DFT results

With r2SCAN+SOC, we obtain for an Al atom occupying a Zn lattice site (Al_Zn) in Pd9CuZn2 (P4/mmm, No. 123) (site fraction 1/8) a density of states within about 0.4 eV of the Fermi level of 0.800 states/eV per atom.